Simulation summary

ωB97X-D3(BJ) predicts that gaseous Bi(SiH3) (name: (silyl)bismuth) has a d(Bi–Si) of 2.601 Å.